First-principles data

tetragonal In4BiP3 (indium bismuth phosphide) (I4mm) by PBEsol -> energy of mixing from InBi and InP in the P4/nmm structure 45.37 meV/atom